U2OSe2 [Pnma] by r2SCAN+rVV10 → calculated energy gap 0.00 eV
Mn2MgN3 [P3_112] by r2SCAN meta-GGA → calculated energy gap 0.35 eV
PtCs2As2 [Cmcm] by HSEsol → calculated energy gap 1.48 eV
TaBiRb2O6 [R-3m] by HSE06 hybrid DFT → calculated energy gap 0.72 eV